HSE06, with r2SCAN's spin-orbit correction run on SrSCl (Immm), wavelength: 355, thickness: 2000, diameter: 50, bias: 3, gap: HSE06, bands: semilocal, electron mobility: 2.5, hole mobility: 2.5, permittivity: 9 (remark: with an input set by hand) finished: calculated band gap energy Eg of the photodiode material = 3.11 eV